Calculated properties

crystal, symmetry, method, net magnetic moment μ [μB per atom]
Co3NiCu2, P4mm, SCAN+rVV10, 1.01